We ran r2SCAN+rVV10//rev-vdW-DF2 on Al(C$_{2}$H$_{5}$)$_{2}$Cl adsorbate on RuAl(100), Al-terminated (remark: the same calculation in rev-vdW-DF2 missed its lab check on binding energies) and found that its G$_{ads}$ (harmonic), 10 Pa, 400 °C is -0.09 eV. When a C atom (bonded to H and 2 C) of intact adsorbed acetylacetone (enol) on F-terminated amorphous HfO$_{2}$ (6.7 F nm⁻²) (surface coverage 0.84 nm⁻²) is calculated with r2SCAN ΔSCF on r2SCAN+rVV10 geometries (remark: not checked against measurements; one small patch, and a learned potential made the glass; the surface is metastable, as it has a lower form), the C 1s CLS vs. gaseous acetylacetone (C site bonded to H and 2 C) is 0.84 eV, the initial-state part of the C 1s shift (relative to C bonded to H and 2 C in gaseous Hacac) is 1.90 eV and the final-state (screening) part of the C 1s shift (relative to C bonded to H and 2 C in gaseous Hacac) is -1.06 eV. When the band of the torsion of OH bonded to Si (one mode per cell) at the reacting site after the step O-H* + O-Hf(OH)3* → (O)2Hf(OH)2* + H2O (earlier: HfCl4 binds at O-H and loses Cl as HCl, then H2O replaces the grafted group's Cl with OH, releasing HCl (three times)) on amorphous SiO2 with 4.1 OH per nm² (1.5 nm² cell) is calculated with PBEsol (remark: not checked against measurements; one small patch, and a learned potential made the glass; the product may have lower forms), the out-of-plane IR intensity per cell is 20 km/mol. When a C atom (bonded to H and 2 C; one of 2 alike) of adsorbed MgCp2 (with a ligand detached from its metal) on clean (010) face of orthorhombic NiSi (Pnma, shortest axis b) (surface coverage 0.89 nm⁻²) is calculated with r2SCAN+rVV10 (remark: the thin slab distorts; the surface is metastable, as it has a lower form; partly dissociated, with a bond stretched by over 18%; at best metastable, as a reacted form is lower), the bonded C–H distance is 1.08 Å, the d$_{min}$(C–C) is 1.37 Å, the longest C-C bond distance is 1.44 Å and the vertical distance above the highest heavy atom of the adsorbate-free surface is 3.2 Å. When an In atom (in CH3In; bonded to C, and to 2 N of the surface) of reacted InMe3 (split into CH3In (on N) and 2 × CH3 (on Si)) on clean β-Si$_{3}$N$_{4}$(10-10) surface (surface coverage 0.76 nm⁻²) is calculated with PBEsol ΔSCF on r2SCAN+rVV10 geometries (remark: not checked against measurements; other products may be lower), the In 3d5/2 BE shift (ref. In with 3 C neighbors in InMe3 gas) is 0.86 eV. We ran r²SCAN on a Zn atom (bonded to 4 O; 3.84 Å from the defect) (the lower in shift of 2 such) at an O vacancy (charge 0; the missing O was bonded to 4 Zn; nearest metals Zn at 1.5 Å, Zn at 1.6 Å, Zn at 1.9 Å, Zn at 2.2 Å and Zn at 3.1 Å) in amorphous oxide of Ga and Zn in the atomic ratio 1:2 (remark: not checked against measurements; a learned potential made the glass; with the core hole its sign may differ) and found that its Zn 1s binding energy shift in the initial-state approximation, relative to the Zn mean in the pristine film is 0.06 eV and its initial-state contribution to the Zn 1s binding energy shift, referenced to the same atom with no defect present is 0.05 eV. We ran transition-state theory on r2SCAN+rVV10 on the reaction Si-O + H2S → Si-SH + H-O of one molecule with one Si-O bond in low-k organosilicate glass (SiCOH) with a 1:3 CH3:Si ratio (Si$_{30}$C$_{10}$O$_{55}$H$_{30}$ supercell) (single typical site: bond length 1.62 Å, Si under attack with 4 O neighbors, departing O with 2 Si neighbors and a bond angle of 136°) (remark: not checked against measurements; the glass is a bond-switching model; may be several orders of magnitude too high; the highest of 2 saddles; rough, as the saddle's unstable mode wasn't resolved; no tunnelling or back reaction) and found that its intrinsic rate constant at 25 °C with the molecule in place at the bond (log10 of the value in s⁻¹) is -28.3 and its log10 of the reaction rate per bond in s⁻¹ at 25 °C, in equilibrium with the gas at 1 bar is -29.1. We ran PBE0-D3(BJ) on r2SCAN+rVV10 geometries on the reaction Si-O + CH3OH → Si-OCH3 + H-O of one molecule with one Si-O bond in porous carbon-doped oxide (SiCOH) with a methyl-to-silicon ratio of 2:3 (Si$_{27}$C$_{18}$O$_{45}$H$_{54}$ supercell) (at one 1.63 Å bond in a bridge with Si–O–Si angle 138°, chosen for an energetically low product, nearest neighbours 3 O and 1 C for the attacked Si and 2 Si for the leaving O) (remark: barely checked against measurements; the glass is a bond-switching model; probably about 0.2 eV too low, to judge by coupled cluster on molecules; the highest of 2 saddles; a higher saddle may lie on the way) and found that its transition state energy E$_{TS}$ (referenced to the free gas and pristine glass) is 1.20 eV and its E$_{act}$ with respect to the molecule's most favorable state next to the bond is 1.60 eV.